First-principles data

formula, space group, system, method, remark, result
bare monoclinic ZrO2(-111), -, "etch step F2(g) → F (on 1 O and 1 Zr) + F (on 1 Zr), with the surface's Zr-O parted (F2 breaking its F-F bond), 1.33 nm² cell", HSE06-D3(BJ)//r²SCAN+rVV10, not checked against measurements, reaction energy (from the separated reactants to the product) -2.31 eV
monoclinic InGaZnO₄, P2/m, "N–Si complex (NO–SiGa), ordered-cation cell, O site, neighbours 2 Ga + 2 Zn, d_avg = 2.03 Å, M = 0 μB (q = +2), M = 1 μB (q = +1), metastable at q = +2", HISS, this method missed its lab check, transition level above valence band (+2/+1) 0.44 eV; transition level below conduction band (+2/+1) 3.60 eV
InAs, -, "interstitial B (Bᵢ), 1E20 defects/cc, defect charge +1, free-carrier scattering off", r²SCAN + T-matrix and Boltzmann transport, this method missed its lab check on dopants that give free carriers; the defect's scattering is probably a little low; the host's gap nearly or wholly closes in this functional, lattice thermal conductivity at 300 K (free paths limited by boundaries to 20 nm) 2.50 W/(m K); lattice thermal conductivity at 300 K (free paths limited by boundaries to 100 nm) 4.31 W/(m K); lattice thermal conductivity at 300 K (free paths limited by boundaries to 1000 nm) 6.78 W/(m K)
otherwise clean Ge(001)-(2×1) surface, -, "reaction GaCl2* → GaCl* + Cl* (decomposition of an adsorbed fragment; the group's Cl moves to a surface Ge atom that is two bonds from its site, and its Ga atom bonds to a surface Ge atom that is two bonds from its site) at the two atoms of one dimer (Ge-GaCl2 and Ge-Cl), 2.56 nm² supercell", RPBE//r²SCAN+rVV10, not checked against measurements, "reaction energy (to the product, at the best site found) -0.17 eV"
GaAs, -, "Ti substitutional on Ga (TiGa), charge state 0, S = 1/2, approximately D_2d symmetry", PBEsol on HSE06 geometries, a mean over unlike nuclei or directions; another electronic state than HSE06's, net spin on all the As atoms 0.03 electrons; net spin on all the Ga atoms 0.09 electrons; net spin on all the Ti atoms 0.89 electrons
W_Hf–V_S complex in free-standing monolayer 1T-HfS₂, -, -, HSE06, a further charge may be stable; a charge is only barely stable, most stable charge with Fermi level in mid gap 1 e; highest stable charge 2 e; lowest stable charge -1 e
amorphous Ga-Zn oxide (Ga:Zn = 2:1), -, "O atom (bonded to 2 Ga and 1 Zn; 2.95 Å from the defect) at an O vacancy holding two H (charge 0; as two H on metals; the missing O was bonded to 2 Ga and 1 Zn; nearest metals Ga at 1.7 Å, Ga at 1.9 Å, Zn at 2.0 Å, Zn at 3.0 Å and Ga at 3.1 Å)", LAK on r²SCAN geometries, such values missed their lab check; a learned potential made the glass, quadrupole coupling C_Q of ¹⁷O 4.99 MHz
orthorhombic NiSi, Pnma, "random substitution of nickel by silver, c = 3.1/100 per lattice site, or 6% relative to Ni sites only", PBEsol, -, density of states at the Fermi level 0.29 states/(eV atom)
an O vacancy near the interface of amorphous HfO2 on amorphous Al2O3, -, "1.9 Å into the amorphous Al2O3 from interface 1, at a site bonded to 3 Al, Fermi level at the VBM of amorphous HfO2, against O2 molecules", HSE06, one site in one model; not checked against measurements, formation energy (charge +1) 2.50 eV; formation energy (charge 0) 5.96 eV
"Si(111), with one OH on each top Si atom", -, "ordered monolayer of the aminosilane C14H16F17NSi (O-H* + R-SiMe2(NMe2) → O-SiMe2R* + HNMe2, R = 1H,1H,2H,2H-perfluorodecyl), 2.61 molecules per square nanometre, with 1 in the computational cell", rev-vdW-DF2, this kind of calculation missed its lab check; such tilts were far too large, tilt of the tails from the surface normal 35 degrees
interstitial H near the interface of SiO2 on Si(110), -, "1.3 Å into the amorphous SiO2 from interface 1, bonded to 2 Si at charge +1, bonded to 1 Si at charge -1", r2SCAN, one site in one model; shallow levels aren't counted; its rebonding leaves an atom further out short of a bond; its depth differs with its charge, stable charge with the Fermi level at the VBM of Si 1 e; stable charge with the Fermi level at the CBM of Si -1 e
interstitial F at the coincidence interface of tetragonal MoSi2(110) with two sheets of graphene, -, "0.71 nm² per solute atom, 4:13 coincidence of surface unit cells, 13.9° in-plane rotation, strain in graphene of 2.1% and 1.8%", r²SCAN+rVV10, "the same calculation in r2SCAN missed its lab check; an idealized interface, with no sites tried inside the graphene", Rice-Wang change in the work of separation per solute atom (negative if embrittling) (solute on the graphene fracture surface) 2.43 eV; change in the work of separation per area (solute on the graphene fracture surface) 0.55 J/m²